Calculations on amorphous Al93Ba7 oxide with r2SCAN+rVV10 (remark: a learned potential made the glass) yield a mass density of 3.358 g/cm^3, a tensile modulus of 142.262 GPa, an average coordination number of the cations of 4.763, a bond length (mean) of 1.933 Å and a formation energy E_f of -3.230 eV/atom.

With r2SCAN+rVV10, we obtain for amorphous In75Sn25 oxide (remark: a learned potential made the glass) a mass density of 6.809 g/cm^3, a tensile modulus of 108.158 GPa, an average coordination number of the cations of 5.692, a bond length (mean) of 2.134 Å and a formation energy E_f of -1.767 eV/atom.